DFT results

Q: What does r²SCAN-D4//ωB97X-D3(BJ) give for IrCl3 + H2 → IrH2Cl3 (gas phase, oxidative addition) (remark: the same calculation in ωB97M-V missed its lab check on transition metals' reaction enthalpies; a species has a lower, rearranged form; strong spin-orbit coupling is left out)?
A: The reaction enthalpy at 298 K is -55.1 kJ/mol.

Q: What does r2SCAN give for a Ga atom (bonded to 4 O; 3.68 Å from the defect) at an O vacancy holding one H (charge +1; as H on metal; the missing O was bonded to 3 In; nearest metals In at 2.2 Å, In at 2.2 Å, In at 3.0 Å, Zn at 3.2 Å and In at 3.7 Å) in low-density amorphous structure of InGaZnO$_4$ at 4.75 grams per cubic centimetre (remark: not checked against measurements; a learned potential made the glass; without the cell's charged background, about 0.2 eV higher per unit of positive charge; with the core hole its sign may differ)?
A: The initial-state Ga 1s binding-energy shift (relative to its element's mean in the defect-free film) is 0.16 eV and the initial-state Ga 1s binding-energy shift (relative to the same atom without the defect) is 0.13 eV.

Q: What does r2SCAN give for tantalum and nitrogen co-doped monoclinic HfO$_2$ (P21/c) with cation-site and anion-site dopant fractions of 3.12% and 1.56% respectively (stress-free, one quasi-random Hf31TaO63N cell) (remark: not checked against measurements)?
A: The energy relative to the polar Pca21 phase is -65.6 meV per formula unit.

Task: estimate the r2SCAN result for migration of the Cu$_{\mathrm{Ta}}$–Vac$_{\mathrm{Ta}}$ pair in Ta$_4$N$_3$ (space group I4/mmm) (an ordered alloy).
Answer: Bader charge of Cu (in the lowest state) -0.10 e, magnetic moment of Cu (in the lowest state) 0.0 μB, relaxation volume (in the lowest state) -3.4 Å³, shortest Cu-N distance (in the lowest state) 2.37 Å and shortest Cu-Ta distance (in the lowest state) 2.64 Å

Q: What does HSE06 on r²SCAN+rVV10 geometries give for polar orthorhombic (Pca21) Hf$_{0.5}$Zr$_{0.5}$O$_2$ with Y on 6.25% of the cation sites and compensating vacancies on 1.56% of the O sites ((001) film at +3% biaxial strain, one quasi-random Hf15Zr15Y2O63 cell, uniform polarization reversal with oxygen crossing the cation planes, through Pbcm) (remark: not checked against measurements)?
A: The switching barrier is 198.2 meV per formula unit.

Task: estimate the HSE06 (partly with r²SCAN force constants) + T-matrix and Boltzmann transport result for La on C's site in C (space group Fd-3m) (charge -1, no free-carrier scattering, 1e20 defects/cm³) (remark: the same calculation in r2SCAN missed its lab check on dopants that give free carriers; from a small supercell, whose images affect the defect strongly).
Answer: reduction of the lattice thermal conductivity at 300 K 84 % and added thermal resistivity at 300 K 2.0 m K/kW

Task: estimate the ωB97M(2)//PBE0-D3(BJ) result for the gas-phase reaction TiCl3(OSiMe3) → TiCl3 + OSiMe3 (remark: not checked against measurements).
Answer: bond dissociation enthalpy at 298 K 478.5 kJ/mol

Q: What does optB88-vdW on rev-vdW-DF2 geometries give for an ordered monolayer of the silanetriol C6H7F9O3Si (O-H* + R-Si(OH)3 → O-Si(OH)2R* + H2O, R = 1H,1H,2H,2H-perfluorohexyl) on α-quartz SiO2(0001) with 9.7 geminal silanols per nm² (remark: this kind of calculation missed its lab check; the silanes aren't cross-linked)?
A: The packing density with the lowest energy per molecule (out of 2.44 and 3.25) is 2.44 molecules/nm².

Q: What does HSE06 on r²SCAN geometries give for Si-site vacancy at the core of the C-core basal 30° partial (Shockley type) in silicon carbide (SiC) (space group P6$_3$mc) (4H polytype, Burgers vector 1/3⟨1-100⟩, line along ⟨11-20⟩, glide plane (0001), core structure: glide set, with its core atoms paired along the line, one defect per 12.3 Å of line) (remark: not checked against measurements; a neighbour fills the vacancy at the core or in the bulk)?
A: The most stable charge state (at the core, Fermi level at mid-gap) is 0.00 e, the most stable charge state (in the bulk, Fermi level at mid-gap) is 1 e, the transition level above the bulk valence band (+1/0, at the core) is 1.36 eV, the transition level above the bulk valence band (0/-1, at the core) is 2.06 eV, the transition level above the bulk valence band (+2/+1, in the bulk) is 1.31 eV and the transition level above the bulk valence band (+1/-1, in the bulk) is 2.05 eV.

Task: estimate the RPBE//rev-vdW-DF2 result for the reaction HBr* → Br* + H* on Si-terminated C54-TiSi2(111) (remark: the saddle is mainly another motion than the bond's breaking).
Answer: activation barrier from the adsorbed reactant 0.06 eV and energy of the transition state relative to the gas-phase reactant 0.10 eV

Task: estimate the ωB97X-D3(BJ) result for gaseous B(vinyl)2⁺ (singlet, cation of: divinylboron).
Answer: B-C distance (center to ligand) 1.467 Å and C-B-C angle 177 degrees

Q: What does LDA give for Ca-doped wurtzite ZnO with Ca on 8.33% of cation sites ((0001) film at 0% biaxial strain, one quasi-random Zn44Ca4O48 cell, single domain) (remark: not checked against measurements)?
A: The piezoelectric constant e33 is 1.47 C/m², the piezoelectric constant e31 is -0.67 C/m², the piezoelectric constant e15 is -0.50 C/m² and the piezoelectric constant e31,f of a clamped film is -1.56 C/m².